Sr2NiCu (space group P63/mmc); r2SCAN+rVV10; magnetic moment: 0.00 μB/atom